Crystal & System & Method & Remark & log10 of the reactive sticking probability at 300 °C, assuming no blocking by the layer \\
\hline
CH$_3$OH* → CH$_3$O* + H* on ethylbenzene-precovered Mo(321) (1.2 molecules/nm²) & 1.67 nm² cell, PhEt: ethylbenzene & harmonic transition-state theory on r2SCAN+rVV10//rev-vdW-DF2 & the same calculation in rev-vdW-DF2 missed its lab check on clean surfaces' barriers; any barrier to entering the layer is left out & 0.0 \\
CH$_3$CH$_2$I* → CH$_2$CH$_2$I* + H* on Ir(111) precovered with 1.9 hfac nm⁻² & 1.61 nm² cell, hfac: hexafluoroacetylacetonate & harmonic transition-state theory on rev-vdW-DF2 & this method missed its lab check on clean surfaces' barriers; any barrier to entering the layer is left out & -0.2 \\